First-principles data

N12 predicts that HgPbS2 in P-4m2 (at 1.5 GPa) (remark: without LO-TO splitting) has a top zone-centre optical mode of 264 1/cm. PET-OMat-S (machine-learned potential) gives PdNiO₂ in R3̄m (remark: without LO-TO splitting) a top zone-centre optical mode of 625 1/cm. LC-ωPBE predicts that YScAl₂N₄ in P4mm (remark: without LO-TO splitting) has a top zone-centre optical mode of 869 1/cm. r²SCAN gives ordered In₀.₇₅Al₀.₂₅P₀.₅As₀.₅ in Amm2 (remark: without LO-TO splitting) a top zone-centre optical mode of 361 1/cm.